{"compound": "orthorhombic Fe2ZnGaAl2", "space_group": "Amm2, #38", "method": "LDA", "remark": "doubtful: it includes the strain energy of another functional's geometry", "alloy formation enthalpy from the I4mm parent compounds FeGaAl and FeZnAl [meV/atom]": 5.222}